Q: What does GW (G0W0 from HSE06) give for Ag2CdGeTe3Se (Cm)?
A: The calculated E_gap is 0.85 eV.

Task: estimate the GW (G0W0 from r2SCAN) result for YbHCl (P4/nmm, tetragonal).
Answer: calculated E_gap 1.55 eV